Simulation summary

Compound  Symmetry  System  Method  Remark  Result
NiPt  I41/amd, no. 141  (001)-oriented surface, 3.8 Å film  DFT-LDA  -  work function 5.84 eV
TaNb2MoW12  Fmmm  -  DFT (PBEsol)  -  theoretical band gap Eg 0.00 eV
Mg2C3  C2/m  (100) surface, 4.7 Å film  DFT-LDA  -  theoretical direct band gap 1.751 eV
ordered Cd0.6Zn0.4S  Imm2, no. 44  (100)-oriented surface, 5.9 Å film  DFT-LDA  -  E_vac − E_CBM 3.94 eV
BaCu2In  R-3m, no. 166  -  OFR2  doubtful: it includes the strain energy of another functional's geometry  ΔEf -0.19 eV per atom
HfZr4C4  I4/m  (101) surface, 11.8 Å film  optPBE-vdW  doubtful: it includes the strain energy of another functional's geometry  surface energy γ 2.43 J/m^2
wurtzite ZnO  P63mc  Se substituting for Zn, 1 in 18  r²SCAN+SOC  -  substitutional energy 5.07 eV
scandium orthoaluminate perovskite  Pnma, no. 62  Co_{Al} center, 1 in 8  r2SCAN meta-GGA  -  theoretical widest gap in the density of states around EF 2.584 eV; theoretical energy gap between occupied and unoccupied states 2.584 eV